DFT results

## hexagonal perovskite Ba5O15Ta4, C at the O position, site 3e at 0.5 0 0
r2SCAN with HSE06 band edges results
remark: further charges may be stable
(-1/-2) double acceptor level above the valence band: 2.63 eV
(-1/-2) double acceptor level below the conduction band: 1.90 eV

## diopside (CaMgSi2O6) (space group C2/c), Si on Mg's site
r2SCAN with HSE06 band edges results
remark: further charges may be stable
(+2/0) transition level above the valence band: 5.27 eV
(+2/0) transition level below the conduction band: 1.74 eV

## AlCa3Zn3 (space group Cmcm), (100) facet, AlCa3Zn3 termination above AlCa3Zn3
r²SCAN results
mean of the two principal surface stresses (tension positive): 1.2 N/m

## NiAs-type CoSe (space group P6_3/mmc), (0001) facet, a half-occupied layer of Se termination above Co
r²SCAN results
workfunction: 5.3 eV

## ordered In0.75Al0.25N (space group Cm), (001) facet, a half-occupied layer of In termination above In and N and, on the other side, a half-occupied layer of In termination above N
r²SCAN results
surface energy averaged over both terminations: 2.10 J/m^2
mean direction-averaged surface stress (tensile positive): 1.7 N/m

## CaGeSiO5 (space group C2/c), (110) surface, ending in O over Ca, from the bulk band edges
r²SCAN results
ionization energy: 8.0 eV

## Bi3Al5O12 (space group Ia-3d), Mg on Al's site, site 16a at 0 0 0, in the growth that favours it most
r2SCAN with HSE06 band edges results
remark: further charges may be stable
defect formation energy at mid-gap: -0.79 eV

## wolframite-type InO4V (space group P2/c), Mg at the In position, in the growth that favours it most
r2SCAN with HSE06 band edges results
remark: further charges may be stable
energy of formation for net charge +1 with the electron chemical potential at the VBM: 1.50 eV
energy of formation for net charge -1 with the electron chemical potential at the VBM: 2.56 eV

## Cu2InAlS4 (space group I-42m), Al on In's site, in the growth that favours it most
r2SCAN with HSE06 band edges results
defect formation energy at mid-gap: 0.15 eV

## GeNi4O8Ti (space group F-43m), (111) facet, a half-occupied layer of Ni termination above 4 O and Ti, from the bulk band edges
HSE06 results
ionization energy: 5.6 eV

## Ge0.625Cu0.375Se (space group Pnma), statistically disordered mixed crystal
r2SCAN+rVV10 results
remark: The cell didn't keep the structure that is given, since its atoms moved up to 1.9 Å from their sites, so its values are those of a distorted form
average volume per atom: 21 A^3/atom

## N3NbSr2 (space group C2/c), interstitial N, in the growth that favours it most
r2SCAN with HSE06 band edges results
remark: further charges may be stable
defect formation energy at mid-gap: 1.77 eV